Task: estimate the ωB97M-V//ωB97X-D3(BJ) result for the reaction HCS⁺(g) → CS⁺(g) + H(g) (remark: not checked against measurements).
Answer: dissociation energy at 0 K 6.03 eV

Task: estimate the ωB97M-V//ωB97X-D3(BJ) result for bond cleavage in isolated AlF2(NH2)⁻ giving AlF2⁻ + NH2 (remark: not checked against measurements).
Answer: dissociation energy at 0 K 2.79 eV

Task: estimate the ωB97M-V//ωB97X-D3(BJ) result for the gas-phase dissociation CuF(dmap)⁺ → Cu(dmap)⁺ + F (dmap: 1-dimethylamino-2-propoxo) (remark: not checked against measurements; a ground state's spin is unsure; the ion is at best metastable).
Answer: dissociation energy at 0 K 2.92 eV

Q: What does ωB97M-V//ωB97X-D3(BJ) give for the gas-phase dissociation In(C5Me5)Me2⁺ → InMe2⁺ + C5Me5 (remark: not checked against measurements)?
A: The dissociation energy at 0 K is 1.62 eV.

Task: estimate the ωB97M-V//ωB97X-D3(BJ) result for the reaction WOBr3⁺(g) → WOBr2⁺(g) + Br(g) (remark: not checked against measurements).
Answer: dissociation energy at 0 K 3.71 eV

Q: What does ωB97M-V//ωB97X-D3(BJ) give for Ir(CO)(NO)⁺ formation via neutral loss of CO from Ir(CO)2(NO)⁺ in the gas phase (remark: not checked against measurements)?
A: The dissociation energy at 0 K is 1.63 eV.

Task: estimate the ωB97M-V//ωB97X-D3(BJ) result for CI⁺ → C⁺ + I in the gas phase (remark: not checked against measurements).
Answer: dissociation energy at 0 K 5.31 eV

Task: estimate the ωB97M-V//ωB97X-D3(BJ) result for the gas-phase dissociation tBuSH⁺ → tBu⁺ + SH (parent molecule: tert-butanethiol) (remark: not checked against measurements).
Answer: dissociation energy at 0 K 0.74 eV

Task: estimate the ωB97M-V//ωB97X-D3(BJ) result for the gas-phase dissociation TiI4⁻ → TiI3 + I⁻ (remark: not checked against measurements; unsure, as CCSD(T) disagrees).
Answer: dissociation energy at 0 K 2.64 eV

Task: estimate the ωB97M-V//ωB97X-D3(BJ) result for the gas-phase dissociation YCl2(SMe)⁺ → YCl2 + SMe⁺ (remark: not checked against measurements).
Answer: dissociation energy at 0 K 4.32 eV

Q: What does ωB97M-V//ωB97X-D3(BJ) give for the gas-phase dissociation Ta(allyl)Cl4⁻ → TaCl4 + allyl⁻ (remark: not checked against measurements)?
A: The dissociation energy at 0 K is 3.94 eV.

Task: estimate the ωB97M-V//ωB97X-D3(BJ) result for the gas-phase dissociation (CH2SiH3)2⁺ → SiH3CH2CH2SiH2 + H⁺ (parent molecule: 1,4-disilabutane) (remark: not checked against measurements).
Answer: dissociation energy at 0 K 8.30 eV

Task: estimate the ωB97M-V//ωB97X-D3(BJ) result for the reaction HfF3(OH)⁺(g) → HfF2(OH)⁺(g) + F(g) (remark: not checked against measurements).
Answer: dissociation energy at 0 K 2.36 eV

Task: estimate the ωB97M-V//ωB97X-D3(BJ) result for the gas-phase dissociation SiClBrI2⁻ → SiClBrI + I⁻ (remark: not checked against measurements).
Answer: dissociation energy at 0 K 1.58 eV

Task: estimate the ωB97M-V//ωB97X-D3(BJ) result for the gas-phase dissociation OsH4⁺ → OsH3 + H⁺ (remark: not checked against measurements).
Answer: dissociation energy at 0 K 7.92 eV

Q: What does ωB97M-V//ωB97X-D3(BJ) give for the gas-phase dissociation WSCl4⁺ → WCl4⁺ + S (remark: not checked against measurements)?
A: The dissociation energy at 0 K is 1.98 eV.

Task: estimate the ωB97M-V//ωB97X-D3(BJ) result for the gas-phase dissociation WCl5(PMe3)⁻ → WCl4(PMe3)⁻ + Cl (remark: not checked against measurements; far from the other functionals).
Answer: dissociation energy at 0 K 3.70 eV

Task: estimate the ωB97M-V//ωB97X-D3(BJ) result for the gas-phase dissociation InBr2I⁻ → InBrI + Br⁻ (remark: not checked against measurements).
Answer: dissociation energy at 0 K 2.29 eV

Q: What does ωB97M-V//ωB97X-D3(BJ) give for the gas-phase dissociation Si(tBu)Cl2⁺ → Si(tBu)Cl⁺ + Cl (remark: not checked against measurements)?
A: The dissociation energy at 0 K is 4.45 eV.

Q: What does ωB97M-V//ωB97X-D3(BJ) give for IrH(PF3)3⁻(g) → Ir(PF3)3(g) + H⁻(g) (remark: not checked against measurements)?
A: The dissociation energy at 0 K is 4.92 eV.

Task: estimate the ωB97M-V//ωB97X-D3(BJ) result for the gas-phase dissociation InEt(hmds)⁻ → InEt⁻ + hmds (hmds: bis(trimethylsilyl)amido) (remark: not checked against measurements).
Answer: dissociation energy at 0 K 3.86 eV

Q: What does ωB97M-V//ωB97X-D3(BJ) give for the formation of CrOCl2⁺ by gas-phase elimination of atomic O from the rearranged molecular ion CrO2Cl2⁺ (remark: not checked against measurements; unsure, as CCSD(T) disagrees; the double hybrid and the other functionals disagree)?
A: The dissociation energy at 0 K is 2.87 eV.

Q: What does ωB97M-V//ωB97X-D3(BJ) give for the reaction SiFBrI2⁺(g) → SiFBrI⁺(g) + I(g) (remark: not checked against measurements)?
A: The dissociation energy at 0 K is 1.14 eV.

Task: estimate the ωB97M-V//ωB97X-D3(BJ) result for the gas-phase reaction Si3Cl8⁺ → SiCl3SiCl2SiCl2⁺ (rearranged) + Cl (parent molecule: octachlorotrisilane) (remark: not checked against measurements).
Answer: dissociation energy at 0 K 2.09 eV